DFT results

Formula  System  Theory  Remark  Result
free pair of neutral germanium and technetium atoms  ΔE = E<sub>pair</sub> − ΣE_atom, lowest electronic state identified  scalar-relativistic MP2  not checked against measurements  interaction energy at a separation of 0.45 Å 2907.6 eV; interaction energy at a separation of 0.5 Å 2125.0 eV; interaction energy at a separation of 0.6 Å 1111.5 eV; interaction energy at a separation of 0.7 Å 625.3 eV; interaction energy at a separation of 0.8 Å 376.1 eV; interaction energy at a separation of 0.9 Å 235.3 eV
amorphous multicomponent oxide with In, Ga and Zn cations in a mole ratio of 2:3:1  Ga atom (bonded to 4 O at 1.77 to 1.88 Å), non-defective cell, melt-quench realization 1  r2SCAN  such values missed their lab check; a learned potential made the glass  quadrupole interaction constant C_Q of the ⁷¹Ga nucleus -13.9 MHz; η (EFG) 0.50
the aqueous cleavage of the Si-Br bond of Si(SiH3)3-Br (a cluster model of silicon after a halogen's etch) by NH3  3 further explicit waters, etchant at 1 mol/L, associative path  ωB97M-V/SMD//B3LYP-D4  this method missed its lab check; the change with temperature is unreliable  maximum Gibbs energy rise from the reactants or any minimum to a later transition state at 80 °C 49.9 kJ/mol; common logarithm of the transition-state theory (TST) rate per bond per second in 1 molar etchant at 80 °C 5.5
a shorted capacitor of tetragonal (P4mm) BaTiO3 (001) between Al(001) electrodes  17 cation planes thick, ending in TiO2, fcc Al strained to fit the film, abrupt single-domain model  spin-polarized r2SCAN+rVV10 on geometries relaxed without spin  the same calculation in HSE06 missed its lab check; carriers spilled into the film in r2SCAN+rVV10, so barriers and fields reflect a pinned band edge, not the interface  n-type SBH (polarization away from the interface) -0.22 eV; n-type SBH (polarization into the interface) -0.21 eV; hole barrier height for polarization directed away from the interface 2.43 eV; hole barrier height for polarization directed toward the interface 2.42 eV
adsorbed Ti cluster of size n = 5 on Ta(110)  most stable three-dimensional or standing geometry  r2SCAN+rVV10  -  closest Ti···Ti contact within the cluster 2.51 angstrom; closest contact with a surface Ta atom 2.49 angstrom; net Bader charge of the cluster 1.83 e; μ<sub>spin</sub>(cluster), Hirshfeld 3.7 μB; E<sub>adh</sub> (vs. isolated cluster at its as-adsorbed geometry, positive if bound) 14.50 eV
the gas-phase dissociative ionization e⁻ + FeCl2 → FeCl + Cl⁺ + 2 e⁻  -  B2GP-PLYP-D3(BJ)//ωB97X-D3(BJ)  not checked against measurements; a ground state's spin is unsure  thermochemical threshold E<sub>th</sub>(0 K) 17.50 eV
a-InGaZnO<sub>4</sub>  Ga atom (bonded to 5 O; 3.96 Å from the defect) at an O vacancy (charge 0; the missing O was bonded to 1 In and 3 Zn; nearest metals Zn at 1.6 Å, In at 1.7 Å, Zn at 1.8 Å, Zn at 2.8 Å and Zn at 3.3 Å)  HSE06 on r2SCAN geometries  such values missed their lab check; a learned potential made the glass; includes a lasting rearrangement of the glass  quadrupole interaction constant C_Q of the ⁷¹Ga nucleus 3.9 MHz
outward migration of fluorine at the Al/Sc-terminated (111) surface of Al<sub>3</sub>Sc  from the preferred subsurface site in the top 2.15 Å to the preferred adsorption site, at 1.1 F atoms per nm²  BEEF-vdW + harmonic transition-state theory on rescaled rev-vdW-DF2 geometries and vibrations  not checked against measurements  common logarithm of the first-order rate constant (s⁻¹) at 200 °C 11.6; common logarithm of the first-order rate constant (s⁻¹) at 300 °C 11.8; common logarithm of the first-order rate constant (s⁻¹) at 400 °C 11.9
V_N near the interfaces of SiO<sub>2</sub> on polar-terminated GaN  1.3 Å into the GaN from interface 1, the Ga face, (0001), of GaN against SiO2, total charge +2, reaction: H in the N vacancy → the vacancy + H on a nearby anion  HSE06 + transition-state theory with a kT/h prefactor  one path at one site in one model; not checked against measurements  log10(k<sub>forward</sub> [s⁻¹]), ZPE included, at 125 °C -3.4; log10(k<sub>forward</sub> [s⁻¹]), ZPE included, at 400 °C 3.5; base-10 logarithm of the reverse rate constant (s⁻¹) including zero-point energy at 125 °C -8.0; base-10 logarithm of the reverse rate constant (s⁻¹) including zero-point energy at 400 °C 0.8
cleavage of a bond to H in SiH<sub>3</sub>N(C(CH<sub>3</sub>)(NCH<sub>3</sub>))(CH<sub>3</sub>)* forming SiH<sub>2</sub>N(C(CH<sub>3</sub>)(NCH<sub>3</sub>))(CH<sub>3</sub>)* and H* on NiSi(111) terminated by a mixed Ni/Si layer  -  harmonic transition-state theory on r2SCAN+rVV10//rev-vdW-DF2  the same calculation in rev-vdW-DF2 missed its lab check on barriers; the barrier may be too low, as DFT didn't follow the whole path; it probably has a faster way to split  200 °C forward rate constant, log10(k/s⁻¹) 12.7; 300 °C forward rate constant, log10(k/s⁻¹) 12.8; 400 °C forward rate constant, log10(k/s⁻¹) 12.9; log10 of the reverse rate constant in s⁻¹ at 300 °C, per site at unit coverages 5.1; log10 of the reactive sticking coefficient at 300 °C 0.0
gas-phase dissociation SiH3CH2SiH2Me⁺ → SiH2Me⁺ + CH2SiH3  parent molecule: 1,3-disilabutane  ωB97M-V//ωB97X-D3(BJ)  not checked against measurements  fragmentation energy at 0 K 1.44 eV
amorphous indium-zinc oxide (5:1 In:Zn)  O atom (bonded to 4 In at 2.05 to 2.21 Å), non-defective cell, melt-quench realization 1  r2SCAN  such values missed their lab check; a learned potential made the glass  C_Q(¹⁷O) -1.45 MHz; η (EFG) 0.78